{"formula": "Lu-doped tetragonal (P42/nmc) HfO2 with Lu on 6.25% of cation sites and compensating vacancies on 1.56% of O sites", "case": "coherent with the (111) plane of the polar phase at +2% biaxial strain, in its own most stable orientation, one SQS supercell (Hf30Lu2O63)", "xc": "DFT (PBEsol)", "remark": "not checked against measurements; the tetragonal cell is distorted, and is tetragonal only on average", "shortest edge length of the pseudo-cubic unit cell [Å]": 5.084, "middle pseudocubic lattice parameter [Å]": 5.098, "pseudocubic long-axis length [Å]": 5.191}
{"formula": "(Mg, Mo) co-doped monoclinic HfO2 (P21/c) with 6.25% Mg and 6.25% Mo on the cation sites", "case": "σ = 0, single SQS configuration, Hf28Mg2Mo2O64", "xc": "DFT (LDA)", "remark": "not checked against measurements", "shortest edge length of the pseudo-cubic unit cell [Å]": 5.032, "middle pseudocubic lattice parameter [Å]": 5.120, "pseudocubic long-axis length [Å]": 5.198}
{"formula": "antipolar orthorhombic (Pbca) ZrO2 with Ho on 6.25% of the cation sites and compensating vacancies on 1.56% of the O sites", "case": "stress-free, one quasi-random Zr30Ho2O63 cell", "xc": "r2SCAN+rVV10", "remark": "not checked against measurements", "shortest edge length of the pseudo-cubic unit cell [Å]": 5.048, "middle pseudocubic lattice parameter [Å]": 5.112, "pseudocubic long-axis length [Å]": 5.272}
{"formula": "antipolar orthorhombic (Pbca) ZrO2 with Se on 6.25% of the anion sites", "case": "fully relaxed Zr32O60Se4 supercell", "xc": "DFT (r2SCAN)", "remark": "not checked against measurements", "shortest edge length of the pseudo-cubic unit cell [Å]": 5.125, "middle pseudocubic lattice parameter [Å]": 5.176, "pseudocubic long-axis length [Å]": 5.369}
{"formula": "Eu-substituted Pbca HfO2 (antipolar orthorhombic), Eu/(all cations) = 12.5%, compensating O vacancy site fraction = 3.12%", "case": "σ = 0, single SQS configuration, Hf28Eu4O62", "xc": "DFT (LDA)", "remark": "not checked against measurements", "shortest edge length of the pseudo-cubic unit cell [Å]": 5.011, "middle pseudocubic lattice parameter [Å]": 5.074, "pseudocubic long-axis length [Å]": 5.207}
{"formula": "Pca2₁ HfO2 with 6.25% Er on cation sites, compensated by vacancies on 1.56% of O sites", "case": "coherent with the (001) plane of the polar phase at 0% biaxial strain, in its own most stable orientation, one SQS supercell (Hf30Er2O63)", "xc": "DFT (r2SCAN)", "remark": "not checked against measurements", "shortest edge length of the pseudo-cubic unit cell [Å]": 5.044, "middle pseudocubic lattice parameter [Å]": 5.087, "pseudocubic long-axis length [Å]": 5.260}
{"formula": "antipolar orthorhombic (Pbca) Hf0.5Zr0.5O2 with Mg on 3.12% of cation sites, compensating vacancies on 1.56% and uncompensated vacancies on 1.56% of O sites", "case": "σ = 0, single SQS configuration, Zr16Hf15MgO62", "xc": "DFT (r2SCAN)", "remark": "not checked against measurements", "shortest edge length of the pseudo-cubic unit cell [Å]": 5.027, "middle pseudocubic lattice parameter [Å]": 5.090, "pseudocubic long-axis length [Å]": 5.239}
{"formula": "Al/Mo co-doped orthorhombic Pbcn HfO2 with 6.25% Al and 3.12% Mo on the cation sites", "case": "σ = 0, single SQS configuration, Hf29Al2MoO64", "xc": "r2SCAN+rVV10", "remark": "not checked against measurements", "shortest edge length of the pseudo-cubic unit cell [Å]": 4.871, "middle pseudocubic lattice parameter [Å]": 5.161, "pseudocubic long-axis length [Å]": 5.667}